Computed values

* As dangling bond backed by one each of As, Ga and In, with a NH2 group added, near the interface of Al2O3 on As-terminated In0.5Ga0.5As(001), 0.9 Å below the upper Al2O3/As-terminated In0.5Ga0.5As(001) interface (interface 1), in the In0.5Ga0.5As: HSE06 (remark: one site in one model; the site was built around H, so may be tight; a lower structure may be missing; the passivant also bonds to other atoms; its depth differs with its charge; not checked against measurements) binding energy (positive if bound) relative to a free NH2 radical (Fermi level at mid-gap of In0.5Ga0.5As) 2.72 eV, binding energy (positive if bound) relative to a free NH2 radical (Fermi level at the CBM of In0.5Ga0.5As) 2.46 eV
* NH2 added to a Si dangling bond backed by two N and one O, near the interface between Si4O5N2 and the (001) face of Si, a-Si4O5N2 side of interface 1, d = 4.1 Å: HSE06 (remark: one site in one model; the site was built around H, so may be tight; a lower structure may be missing; the passivant also bonds to other atoms; not checked against measurements) binding energy (positive if bound) relative to a free NH2 radical (charge 0 before and after) 2.77 eV, binding energy (positive if bound) relative to a free NH2 radical (Fermi level at the VBM of Si) 2.77 eV, binding energy (positive if bound) relative to a free NH2 radical (Fermi level at mid-gap of Si) 2.77 eV, binding energy (positive if bound) relative to a free NH2 radical (Fermi level at the CBM of Si) 2.77 eV
* As dangling bond (backed by two Ga) with added NH2 near the interface of Al2O3 on As-terminated GaAs(001), 0.7 Å below the upper Al2O3/As-terminated GaAs(001) interface (interface 1), in the GaAs: HSE06 (remark: one site in one model; the site was built around H, so may be tight; a lower structure may be missing; the passivant also bonds to other atoms; a nearby site is lower; a lower state of another sort isn't counted; not checked against measurements) binding energy (positive if bound) relative to a free NH2 radical (charge 0 before and after) 2.71 eV, binding energy (positive if bound) relative to a free NH2 radical (Fermi level at the VBM of GaAs) 1.65 eV, binding energy (positive if bound) relative to a free NH2 radical (Fermi level at mid-gap of GaAs) 2.27 eV, binding energy (positive if bound) relative to a free NH2 radical (Fermi level at the CBM of GaAs) 2.12 eV